First-principles data

Compound; Space group; System; Functional; Remark; Result
HfZr₄Se₁₀; C2/m, No. 12; -; r2SCAN+D3(BJ)-ATM; -; volume 25.7 Å³ per atom
MgNi2Si2; I4/mmm; -; GGA-PBEsol; -; "elastic constant C33 216.5 GPa; elastic constant C44 30.16 GPa; Poisson's ratio (Hill average) 0.401; longitudinal speed of sound in a polycrystal 5.949 km/s; transverse speed of sound in a polycrystal 2.421 km/s; elastic Debye temperature 340.4 K"
ScNiAlN; P4/nmm, No. 129; (101) surface plane, 9.4 Å film; BEEF-vdW; -; density of states within about 0.2 eV of the Fermi level 0.496 states/eV per atom
In₃Al₅N₆P₂; P3m1, No. 156; neutral In self-interstitial, 64-atom cell, from the pure elements; vdW-DF2; doubtful: it includes the strain energy of another functional's geometry; formation energy 7.24 eV
stannite-type Cu₂CdSiTe₄; -; substitutional Pd impurity at the Cu site, 1 in 8; r²SCAN; -; substitution energy 0.38 eV
In5GaP3As3; Pm; neutral Ga-on-P antisite (site 2 of 3), 24-atom cell, from the pure elements; vdW-DF-cx; doubtful: it includes the strain energy of another functional's geometry; formation energy 1.71 eV
Sr₃SiCl₂; Immm, No. 71; (010) surface plane, 13.2 Å film; GGA-PBEsol; -; ionization energy 1.80 eV
Ta2Te2Se; C2/m; sheet, 1 layer; SevenNet-0 (machine-learned potential); doubtful: it includes the strain energy of another functional's geometry; formation energy -0.53 eV per atom
Zr₂AuAl₂; P4/mbm, No. 127; (100) surface plane, 19.7 Å film; rVV10; doubtful: it includes the strain energy of another functional's geometry; surface energy 1.88 J/m²
BaCu₂Si; C2/m, No. 12; -; HISS; -; computed band gap 0.00 eV
ScAgZn₂; F4̄3m, No. 216; (110) surface plane, 6.8 Å film; HSE; -; work function 3.99 eV
Tl₂MnSnCl₆; R3̄, No. 148; -; LDA; "not the ground state; doubtful: it includes the strain energy of another functional's geometry"; formation energy -1.15 eV per atom